DD-PBE0 on HSE06 geometries gives the (Mg_Zr–Y_Zr) defect complex in baddeleyite (ZrO2) (charge 0, spin 1/2, about C1 symmetry, nucleus: Zr with 7 O at 2.06 to 2.32 Å, 2.32 Å from the atom with the most spin) (remark: the isotropic part lacks core polarization) a ⁹¹Zr dipolar hyperfine term T (A∥ = a_iso + 2T) of -0.56 MHz.